vdW-DF-cx gives Al2InN6Sc3 (space group Cm, monoclinic) a directional harmonic mean hole mass ⟨1/mh*⟩⁻¹ of 0.583 mₑ.
GGA-PBEsol gives ordered Mg0.5Cd0.5S0.5Se0.5 (space group Pmm2, orthorhombic) a directional harmonic mean hole mass ⟨1/mh*⟩⁻¹ of 0.385 mₑ.
GGA-PBEsol gives Ga4RbSe4Te4Tl3 (space group C222, orthorhombic) a directional harmonic mean hole mass ⟨1/mh*⟩⁻¹ of 0.458 mₑ and a formation energy referenced to the Fmmm phases of TlGaSeTe and RbGaSeTe of 1.880 meV/atom.
revPBE predicts that scandium orthoaluminate (ScAlO3) (space group R-3c, rhombohedral) has a directional harmonic mean hole mass ⟨1/mh*⟩⁻¹ of 0.936 mₑ.
r²SCAN predicts that NaLiTaNbO6 (space group R3) has a directional harmonic mean hole mass ⟨1/mh*⟩⁻¹ of 3.056 mₑ.
GGA-PBE gives ordered Ga0.5Al0.5Sb0.25As0.75 (space group Fmm2, orthorhombic) a directional harmonic mean hole mass ⟨1/mh*⟩⁻¹ of 0.112 mₑ, a Hill-averaged shear modulus GH of 36.74 GPa, a Young's modulus (Voigt–Reuss–Hill average) of 91.26 GPa, a highest Gamma-point phonon wavenumber of the calculated cell of 346.3 cm⁻¹ and a formation energy referenced to the P-4m2 phases of GaAlAs2 and GaAlSb2 of 17.98 meV/atom.
mBJ predicts that ordered Zn0.5Cd0.5Al2Se4 (space group C2, monoclinic) (remark: doubtful) has a directional harmonic mean hole mass ⟨1/mh*⟩⁻¹ of 0.722 mₑ.
PBE+D3(BJ) gives a sheet of HfZr3Se8 (space group P-3m1) (2 layers) a directional harmonic mean hole mass ⟨1/mh*⟩⁻¹ of 0.176 mₑ.
r²SCAN gives STeW (space group C2/m, monoclinic) a directional harmonic mean hole mass ⟨1/mh*⟩⁻¹ of 0.987 mₑ.
WC predicts that PtS6Se2Sn3 (space group R-3m, rhombohedral) has a directional harmonic mean hole mass ⟨1/mh*⟩⁻¹ of 0.727 mₑ.
GGA-PBE gives ordered Mg0.25Cd0.25Zn0.5Te (space group Cm, monoclinic) a directional harmonic mean hole mass ⟨1/mh*⟩⁻¹ of 0.214 mₑ, a Hill-averaged shear modulus GH of 16.78 GPa and a Young's modulus (Voigt–Reuss–Hill average) of 43.98 GPa.
GGA-PBEsol gives ordered ZrSn0.5Ge0.5O4 (space group I-42m, tetragonal) a directional harmonic mean hole mass ⟨1/mh*⟩⁻¹ of 2.014 mₑ.
LDA gives a free-standing 2D crystal of ordered Sb2S1.5Se1.5 (space group P2/m, monoclinic) (1L nanosheet) a directional harmonic mean hole mass ⟨1/mh*⟩⁻¹ of 0.474 mₑ.
rVV10 predicts that a free-standing 2D crystal of molybdomenite (lead(II) selenite) (1L nanosheet) (remark: doubtful) has a directional harmonic mean hole mass ⟨1/mh*⟩⁻¹ of 2.358 mₑ.
r²SCAN gives AlGaN6Sc3Y (space group C2, monoclinic) a directional harmonic mean hole mass ⟨1/mh*⟩⁻¹ of 0.502 mₑ and a formation energy referenced to the C2 phases of YSc4GaN6 and YAl4GaN6 of 30.08 meV/atom.
GGA-PBE gives yttrium orthoniobate (YNbO4) (space group P2/c, monoclinic) a directional harmonic mean hole mass ⟨1/mh*⟩⁻¹ of 1.744 mₑ.
GLLB-SC gives a free-standing 2D crystal of MoSeTe a directional harmonic mean hole mass ⟨1/mh*⟩⁻¹ of 0.620 mₑ.
r²SCAN gives AsGaILi (space group R3m, rhombohedral) (remark: doubtful) a directional harmonic mean hole mass ⟨1/mh*⟩⁻¹ of 0.194 mₑ.
LDA gives a free-standing 2D crystal of PtS2Se2Sn (space group Pm, monoclinic) (number of layers: 3) a directional harmonic mean hole mass ⟨1/mh*⟩⁻¹ of 0.516 mₑ.
PBEsol+D3(BJ) predicts that ordered Cd0.2Zn0.8Se (space group Cm, monoclinic) has a directional harmonic mean hole mass ⟨1/mh*⟩⁻¹ of 0.282 mₑ.
LDA predicts that NaNbSSe (space group P-6m2, hexagonal) (remark: doubtful) has a directional harmonic mean hole mass ⟨1/mh*⟩⁻¹ of 0.658 mₑ.
r²SCAN gives CsNa5O12Rb6 (space group Pmm2, orthorhombic) a directional harmonic mean hole mass ⟨1/mh*⟩⁻¹ of 4.445 mₑ.
GGA-PBEsol gives ordered In0.2Ga0.8As0.2P0.8 (space group I-4, tetragonal) a directional harmonic mean hole mass ⟨1/mh*⟩⁻¹ of 0.169 mₑ and a formation energy referenced to the I-4 phases of InGa4As5 and InGa4P5 of 1.623 meV/atom.
GGA-PBE gives ordered CdTe0.5S0.5 (space group P-4m2, tetragonal) a directional harmonic mean hole mass ⟨1/mh*⟩⁻¹ of 0.159 mₑ, a Hill-averaged shear modulus GH of 14.49 GPa, a Young's modulus (Voigt–Reuss–Hill average) of 39.08 GPa, a formation energy referenced to the F-43m phases of CdTe and CdS of 37.70 meV/atom, a Poisson's ratio (Hill) of 0.348 and a vL (polycrystal) of 3.473 km s⁻¹.
GGA-PBEsol predicts that ordered Al0.875In0.125P0.375As0.25Sb0.375 (space group Pm, monoclinic) has a directional harmonic mean hole mass ⟨1/mh*⟩⁻¹ of 0.225 mₑ and a formation energy referenced to the Pm phases of In8P3As2Sb3 and Al8P3As2Sb3 of 11.08 meV/atom.
r²SCAN+D3(BJ) gives LaYO2I2 (space group Imma) (remark: doubtful) a directional harmonic mean hole mass ⟨1/mh*⟩⁻¹ of 0.664 mₑ.
PBE+D3(BJ) predicts that a free-standing 2D crystal of indium(II) sulfide (InS) (space group P63/mmc, hexagonal) (1L nanosheet) has a directional harmonic mean hole mass ⟨1/mh*⟩⁻¹ of 4.067 mₑ.
PW91 gives AlBr6Sc (space group R-3, rhombohedral) a directional harmonic mean hole mass ⟨1/mh*⟩⁻¹ of 0.600 mₑ.
PBE+D3(BJ) predicts that ordered In0.5Ga0.5Se (space group P63mc, hexagonal) has a directional harmonic mean hole mass ⟨1/mh*⟩⁻¹ of 0.144 mₑ.
vdW-DF2 predicts that K2Li8TaNbO10 (space group P1) (remark: doubtful) has a directional harmonic mean hole mass ⟨1/mh*⟩⁻¹ of 2.683 mₑ.
PBE+rVV10L gives ordered In0.5Al0.125Ga0.375S0.5Se0.5 (space group Pm, monoclinic) a directional harmonic mean hole mass ⟨1/mh*⟩⁻¹ of 0.259 mₑ.
LDA predicts that a sheet of beta-GaS (space group P63/mmc) (2 layers) (remark: doubtful) has a directional harmonic mean hole mass ⟨1/mh*⟩⁻¹ of 4.084 mₑ.